Compound  Space group  Theory  Result
Bi2GaLiCs2  Ibam, #72  r2SCAN+rVV10  effective mass of electrons along the crystallographic c axis 0.31 m_0; electron mass parallel to the a-axis 0.64 m_0; electron effective mass along b 4.8 m_0
C8H20Cl4MoO2  P21/c, #14  r2SCAN+rVV10  number of 2p electrons per oxygen atom in filled states 4.2; oxygen 2p band centre (filled states only, valence band top at zero) -6.02 eV; number of 3p electrons per chlorine atom in filled states 5.5; chlorine 3p band centre (filled states only, valence band top at zero) -2.61 eV
Mg3Cu7Si4  C2/m  r²SCAN  energy width ΔE of the hyperbolic window 0.00 eV; average interband dielectric loss factor ε″ over the 800–2500 nm band 35
Ga4InNi  P21/m, #11  r²SCAN  heat of formation -0.09 eV per atom
C8H18Cl2N6O4Pt  P-1, #2  r2SCAN+rVV10  me* (8° from [1−10]) 20 m_0; me* (6° from [11−1]) 37 m_0; me* (13° from [101]) 46 m_0
Ti4RhPd3  P4/mmm  r²SCAN  volume dependence of the magnetic moment, ∂ln m/∂ln V 1.17; incompressibility K 172 GPa
Au5AlSn4  P-1  r²SCAN  number of 5p electrons per tin atom in filled states 2.5; occupied Sn 5p band center relative to the Fermi level -3.57 eV
Sn2RuLa  Cmcm, #63  r²SCAN  theoretical band gap with SOC 0.00 eV